DFT results

compound & symmetry & case & functional & remark & result \\
\hline
HfFeRhGa & F$\bar{4}$3m, #216 & (1 0 0) surface plane, top layer HfGa, then FeRh and, on the other side, top layer FeRh, then HfGa & DFT (r2SCAN) & - & averaged surface energy E$_{surf}$ 2.20 J/m²; average isotropic surface stress (positive = tensile) 3.6 N/m \\
BaMg$_2$Ge$_2$ & I4/mmm, #139 & neutral barium vacancy defect, Ba-rich chemical potentials & DFT (r2SCAN) & - & defect formation enthalpy ΔH$_f$ 2.87 eV \\
h-BN & - & aluminum–vacancy complex ($\mathrm{Al_{B}}$–$\mathrm{v_{N}}$) & DFT (r2SCAN) & Al_B–v_N(-1) has rearranged away from the named sites & E(-/0) - E$_{VBM}$ 3.46 eV \\
Cu$_2$InAlTe$_4$ & I$\bar{4}$, #82 & substitutional fluorine impurity at the tellurium site & hybrid DFT (HSE06) & further charges may be stable & E(-/+) - E$_{VBM}$ 0.62 eV; E$_{CBM}$ - E(-/+) 0.93 eV \\